ωB97M-V//r²SCAN+rVV10 gives the reaction O-H* + Y(EtCp)3 → O-Y(EtCp)2* + EtCpH (first ligand exchange) on hydroxylated bixbyite Y₂O₃(111) with 3.1 bridging OH/nm² (1.94 nm² cell) (remark: not checked against measurements) an energy of the separated products relative to the separated reactants of -0.36 eV, a reaction energy for the lowest-energy site found, between separated reactants and separated products of -0.92 eV, a reaction energy to the adsorbed product state, referenced to the separated reactants, before desorption of -1.48 eV and an energy required to desorb the gaseous product of 1.12 eV.

ωB97M-V//ωB97X-D3(BJ) predicts that the abstraction reaction of Al(CH₃CH(CH₃)O)(CH₃)₂ with O in the gas phase, yielding Al(CH₃CH(CH₂)O)(CH₃)₂ and OH has an Eckart transmission coefficient for the highest-energy transition state at 100 °C of 1, an Eckart transmission coefficient for the highest-energy transition state at 200 °C of 1, an Eckart transmission coefficient for the highest-energy transition state at 300 °C of 1 and an Eckart transmission coefficient for the highest-energy transition state at 400 °C of 1.